Computed values

According to PBEsol ΔSCF on r2SCAN+rVV10 geometries, a Si atom (in C6H18N3Si; bonded to 3 N, and to 2 Pd of the surface) of reacted SiH(NMe2)3 (split into C6H18N3Si (on Pd) and H (on Pd)) on pristine Pd(111) (coverage 0.95 per nm²) (remark: its lab check passed, but had no case like this; other products may be lower) has a BE(Si 2p3/2) relative to the Fermi edge with single-line experimental calibration of 100.82 eV.
According to RPBE ΔSCF on r2SCAN+rVV10 geometries, a surface Si atom (bonded to Si and 4 Ti, and to B of the adsorbate; 0.2 Å below the adsorbate-free surface's top heavy atom) beside intact adsorbed BMe3 on pristine C54 TiSi2(001) (coverage 0.64 per nm²) (remark: its lab check passed, but had no case like this; the thin slab distorts; the surface is metastable, as it has a lower form; a bond of the surface opens) has a BE(Si 2p3/2) relative to the Fermi edge with single-line experimental calibration of 98.94 eV and a ΔEB(Si 2p3/2) relative to the substrate line of -0.14 eV.
At the PBEsol ΔSCF on r2SCAN+rVV10 geometries level, a surface Si atom (bonded to 3 Si, and to O of the adsorbate; 3.0 Å below the adsorbate-free surface's top heavy atom; one of 2 alike) beside reacted RuO4 (split into ClO2Ru (with Cl from the slab, on Si) and 2 × O (on Si)) on Cl–Si(111) (one Si–Cl bond per top-layer atom) (coverage 0.87 per nm²) (remark: its lab check passed, but had no case like this; other products may be lower) shows a Si 2p3/2 BE (vs. E_vac of the adsorbate-free surface, one-point calibration to experiment) of 105.54 eV and a ΔEB(Si 2p3/2) relative to the substrate line of 0.40 eV.
According to r2SCAN ΔSCF on r2SCAN+rVV10 geometries, a Si atom (in SiH3; bonded to 3 H, and to N of the surface) of reacted Si2H6 (split into SiH2 (on N and Si), H (on Si) and SiH3 (on N and Si)) on beta-Si3N4 (0001) (clean surface) (coverage 0.67 per nm²) (remark: its lab check passed, but had no case like this; the surface is metastable, as it has a lower form; other products may be lower) has a Si 2p3/2 BE (vs. E_vac of the adsorbate-free surface, one-point calibration to experiment) of 107.41 eV, a ΔEB(Si 2p3/2) relative to the substrate line of 0.60 eV, an initial-state part of BE(Si 2p3/2) − BE(substrate Si 2p3/2) of 0.63 eV and a core-hole screening contribution to the Si 2p3/2 BE shift relative to the substrate signal of -0.03 eV.
At the HSE06 ΔSCF on r2SCAN+rVV10 geometries level, a Si atom (in H3OSi; bonded to 2 H and O, and to 2 O of the surface) of the adsorbed product of the step O-SiH2(NEt2)* + H2O → O-SiH2(OH)* + HNEt2 (earlier: SiH2(NEt2)2 binds at O-H and loses NEt2 as HNEt2) on hydroxylated m-HfO2(-111) with terminal and bridging OH coverages of 2.3 and 2.3 nm⁻² (coverage 0.76 per nm²) (remark: its lab check passed, but had no case like this; the product may have lower forms) shows a Si 2p3/2 BE (vs. E_vac of the adsorbate-free surface, one-point calibration to experiment) of 106.72 eV.
According to HSE06 ΔSCF on r2SCAN+rVV10 geometries, a Si atom (in a molecule with no bond to the surface; bonded to H and 3 N) of intact adsorbed SiH(NMe2)3 on α-cristobalite SiO2 (101) with a trimethylsiloxy grafting density of 2.4 nm⁻² and a surface OH density of 2.4 nm⁻² (coverage 0.61 per nm²) (remark: its lab check passed, but had no case like this; one of several forms of this termination) has a Si 2p3/2 BE (vs. E_vac of the adsorbate-free surface, one-point calibration to experiment) of 105.89 eV and a ΔEB(Si 2p3/2) relative to the substrate line of -1.97 eV.